Simulation summary

MoCuO3 (space group C2/c)
functional: r²SCAN
enthalpy of formation: -1.6 eV/atom

SrCuScF6 (space group P21)
functional: r²SCAN
enthalpy of formation: -3.5 eV/atom